First-principles data

compound; system; method; remark; QCC C_Q for In-115 [MHz]; electric field gradient asymmetry parameter
amorphous In-Ga-Zn-O (In:Ga:Zn = 10:1:1); "In atom (bonded to 5 O; to 6 O without the defect; 2.37 Å from the defect) at an O vacancy (charge +2; the missing O was bonded to 4 In; nearest metals In at 2.2 Å, In at 2.4 Å, In at 2.7 Å, In at 2.8 Å and In at 3.5 Å)"; DFT (r2SCAN); "such values missed their lab check, which had only other elements; a learned potential made the glass; the sign means little, as η is near 1"; 165; 0.94
amorphous ternary oxide containing indium and gallium in a mole ratio of 2 to 1; "In atom (bonded to 6 O; 3.49 Å from the defect) at interstitial H (charge -1; as a hydroxyl; nearest metals Ga at 2.3 Å, In at 2.4 Å, In at 2.5 Å, In at 2.7 Å and In at 2.8 Å)"; DFT (r2SCAN); "such values missed their lab check, which had only other elements; a learned potential made the glass; it may ionize in a larger cell; metals trap two of the electrons, and in HSE06 such forms are almost never as stable as charge +1"; -204; 0.68